Computed values

Calculations on ScNiGa₂ (space group Cmcm) with DFT-r2SCAN yield a magnetic moment of 0.00 Bohr magnetons per atom. With DFT-r2SCAN, we obtain for Zn3FeSe4 (space group Pmm2) a magnetic moment of 0.00 Bohr magnetons per atom. Calculations on AlSiTe (space group R3̄m) with optB86b-vdW yield a magnetic moment of 0.00 Bohr magnetons per atom. With DFT-r2SCAN, we obtain for CuAu₃Ga₂Al₂Te₈ (space group P2/m) a magnetic moment of 0.00 Bohr magnetons per atom. Calculations on LaBiTc2O10 (space group Pc) with r²SCANh yield a magnetic moment of 0.00 Bohr magnetons per atom. With DFT-r2SCAN, we obtain for Mn₃FeBi₄ (space group P3̄m1) a magnetic moment of 1.86 Bohr magnetons per atom. Calculations on CaHgSi (space group F-43m) with DFT-r2SCAN yield a magnetic moment of 0.00 Bohr magnetons per atom. Calculations on VTcN4H4 (space group Pmma) with DFT-r2SCAN yield a magnetic moment of 0.00 Bohr magnetons per atom. Calculations on BaSbTe₃ (space group P2₁2₁2₁) with DFT-r2SCAN yield a magnetic moment of 0.00 Bohr magnetons per atom. Calculations on Sc₂O₂S (space group P3̄m1) with DFT-HSE06 yield a magnetic moment of 0.00 Bohr magnetons per atom. With r²SCANh, we obtain for La₂GaN₃ (space group C2/c) a magnetic moment of 0.00 Bohr magnetons per atom. Calculations on Hf₂MoC₂N (space group P6₃/mmc) with DFT-r2SCAN yield a magnetic moment of 0.00 Bohr magnetons per atom. Calculations on Sr2MgAs2 (space group Cmc21) with HSEsol yield a magnetic moment of 0.00 Bohr magnetons per atom. With r²SCAN+rVV10, we obtain for Li₂HgSiSe₄ (space group I4̄2m) a magnetic moment of 0.00 Bohr magnetons per atom. With DFT-r2SCAN, we obtain for Li4Ca3O5 (space group R-3m) a magnetic moment of 0.00 Bohr magnetons per atom. Calculations on CsSb₃O₈ (space group P3̄m1) with DFT-r2SCAN yield a magnetic moment of 0.00 Bohr magnetons per atom.